Simulation summary

crystal, space group, case, functional, remark, result
YWN3 (yttrium tungsten nitride), C2/c, self-localized hole, r²SCAN, no self-trapped carrier was found, trapping energy E_trap 0.00 eV
TiSn7O16 (titanium tin oxide), Immm, "(1 0 0)-oriented surface, top layer 4 O, then TiSn7O8, from the bulk band edges", r²SCAN, -, valence band maximum below the vacuum level 8.15 eV